| Compound | Symmetry | System | Functional | Remark | log10 of the equilibrium concentration of dissolved S in atoms per host atom at 100 °C | log10 of the equilibrium concentration of dissolved S in atoms per host atom at 400 °C | log10 of the equilibrium concentration of dissolved S in atoms per host atom at 800 °C |
|---|---|---|---|---|---|---|---|
| ZrN (zirconium(III) nitride) | Fm-3m | sulfur interstitial, S_N plus the kicked-out N atom, p_S₂ = 1 bar, competing compounds not considered | PBEsol on rescaled r²SCAN geometries | not checked against measurements; the lowest interstitial has a host atom off its site, which may take a high barrier to reach; in the undisturbed crystal it would dissolve less, bind to vacancies much more strongly and perhaps move faster; the small cell strains the interstitial, raising its energy | -66.9 | -39.0 | -25.9 |